[r²SCAN] SmHfZr4GeNbO16 [P2], (11-1) surface: γ_surf = 0.97 J/m2
[HSE06 with spin-orbit coupling] Hg₃O₂ [No. 155]: fraction of the CBM spin texture along a single axis (HSE06) = 57 %, HSE06 spin-splitting energy ΔE at the CBM = 8 meV, HSE06 band-gap energy (SOC included) = 2.13 eV, uniaxial share of the spin texture around the valence band maximum, calculated with HSE06 = 92 %, HSE06 spin-splitting energy ΔE at the VBM = 7 meV, coefficient of the k-linear term in the valence-band-edge spin splitting calculated with HSE06 = 0.11 eV Å
[r²SCAN] Co₂AlGe₂ [No. 164]: average volume per atom = 13.2 A^3/atom
[r²SCAN] CuTaMoO₆ [No. 5], no spin: average volume per atom = 11.8 A^3/atom
[r2SCAN+rVV10] Mg3Te2Br2 [P-3m1]: average volume per atom = 30.9 A^3/atom
[phonons alone in r2SCAN, at 300 K] Fe₅Co₅Al₆Si₄ [No. 82], spin-orbit: if heavy: phonon contribution to the electrical resistivity at room temperature at the r2SCAN level, with any spin-orbit coupling (SOC) correction included = 2.48 μΩ cm, electron mean free path λ at room temperature (r2SCAN, with any SOC correction) = 118.8 nm
[r2SCAN+U] MgNiO2 [R-3m], temperature: 300, grain: 20 (remark: without scattering by spins): lattice thermal conductivity along the most conductive direction at room temperature (BTE, r2SCAN+U) = 27.38 W/(m·K), r2SCAN+U BTE mean phonon thermal conductivity at room temperature neglecting phonon-isotope scattering = 27.40 W/(m·K), κL along a at room temperature (BTE, r2SCAN+U) = 27.38 W/(m·K), b-axis κL at room temperature from the phonon BTE with r2SCAN+U = 27.38 W/(m·K), lattice thermal conductivity along the c axis at room temperature (BTE, r2SCAN+U) = 22.72 W/(m·K)
[r2SCAN+rVV10] TlErSe₂ [No. 166]: ΔEf = -1.60 eV/atom
[Boltzmann equation in the hybrid HSE06] KGa₅SnP₆ [No. 160], temperature: 300: mean phonon thermal conductivity at room temperature from Boltzmann transport with the HSE06 hybrid functional = 13.17 W/(m·K), κL along the lowest-κL direction (HSE06, 300 K) = 2.82 W/(m·K), HSE06 anisotropy ratio (max/min) of the lattice thermal conductivity at room temperature = 6.5, mean phonon Γ/ω (HSE06, 300 K) = 0.6 %, κC/(κP + κC) at room temperature (phonon BTE, HSE06) = 0.71 %
[r²SCAN] KCa₃N₁₂ [No. 191]: current spin polarization (I_maj − I_min)/(I_maj + I_min) = 0.00 %, minimum plasma frequency over all directions = 2.00 eV, max. eigenvalue of the ωp tensor = 2.23 eV, resistivity scaling figure of merit ρ0 × λ = 25.4 10⁻¹⁶ Ω m², ρ0λ along the optimal transport axis = 24.0 10⁻¹⁶ Ω m², product of bulk resistivity and mean free path along the least favourable axis = 26.1 10⁻¹⁶ Ω m²
[r2SCAN+rVV10] RbInSe2 [I4/mcm]: magnetization M = 0.00 μB/atom
[HSE] Pr₃HfAs₂F₇ [No. 194] (remark: 4f levels left out): theoretical VBM–CBM gap = 0.61 eV
[r²SCAN] Cu₂CdTiS₄ [No. 7]: average volume per atom = 20.1 A^3/atom
[Meep, on r2SCAN] Sc₃Ir₄In [No. 229]: WGP extinction ratio at 365 nm = 24.2 dB, wire-grid polarizer transmittance at 365 nm = 67 %
[r²SCAN] HfTiO4 [P21]: average volume per atom = 10.6 A^3/atom
[r2SCAN+rVV10] Ag₂ZnGeTe₄ [No. 82], temperature: 300: lattice thermal conductivity κL in the c direction at room temperature from the phonon BTE with the r2SCAN functional = 1.19 W/(m·K)
[r²SCAN] K₂GdScS₄ [No. 10]: ΔEf = -2.08 eV/atom
[r2SCANh] NdTiNbO₆ [No. 14]: high-frequency dielectric constant ε∞ = 4.67, lowest zone-centre optical mode frequency = 69 1/cm, highest zone-centre vibrational frequency including the LO shift = 880 1/cm
[r2SCAN+D4] TmOCl [No. 166]: average volume per atom = 18.4 A^3/atom
[r²SCAN] Nb₅Si₃ (pentaniobium trisilicide) [No. 140]: density = 7.13 g cm⁻³, formation energy ΔEcp relative to the most competing phases = 45 meV per atom, energy of cohesion = 6.45 eV/atom, density of states at the Fermi level = 0.47 per eV per atom; vs lab value: density = 7.11 g/cm³ (α, Cr5B3 type)
[r²SCAN] HfTaN₂ [No. 57]: bulk modulus B = 312 GPa
[r2SCAN's bands with HSE06's correction to the gap (with spin-orbit coupling)] 2H-tungsten telluride [No. 194], temperature: 900, carriers: electrons, doping: 19: theoretical band gap including spin-orbit coupling = 1.18 eV; vs lab value: WTe2 (1T'): band gap = 0.06 eV (monolayer, film, epitaxial, approximate, spin-orbit gap, STS and ARPES)
[r2SCAN+rVV10] CsAu₄ [No. 187]: theoretical VBM–CBM gap = 0.00 eV
[r²SCAN] Fe₆Si₆H [No. 143]: ΔEf = -0.21 eV/atom
[r²SCAN] NbS₂ (niobium disulphide) [No. 166]: square root of the Fermi-surface average of v_F² = 5.01 10⁵ m/s, plasma energy along the a direction = 5.31 eV, b-axis plasma frequency = 5.31 eV, Drude plasma frequency for E ∥ c = 1.52 eV, average plasma frequency parallel to the layers calculated with r2SCAN = 5.31 eV
[HSE] CdCN₂ (cadmium cyanamide) [No. 194], wavelength: 589: refractive index n at 589 nm from the HSE06 band structure = 2.04, birefringence at 589 nm from the HSE06 band structure = 0.718
[r2SCAN+rVV10] ordered In₀.₂₅Ga₀.₇₅Se [No. 62], (101) surface: E_vac − E_VBM = 4.47 eV
[vdW-DF-cx] Y3Te4 [R-3m]: ΔEf = -1.37 eV/atom
[r²SCAN] LiBe2AlS4 [Pmn21]: average volume per atom = 16.9 A^3/atom
[r²SCAN] CoGe (cobalt monogermanide) [No. 62]: density = 8.37 g cm⁻³, formation energy ΔEcp relative to the most competing phases = -83 meV per atom, energy of cohesion = 4.41 eV/atom; vs lab value: CoGe (Ni3Sn4 type, C2/m): density = 8.24 g/cm³ (pycnometric)
[r2SCAN+rVV10] Ag₂AuTaS₄ [No. 31]: theoretical VBM–CBM gap = 1.26 eV
[GGA-PBEsol] Ni₄GeTe₂ [No. 166]: magnetization M = 0.00 μB/atom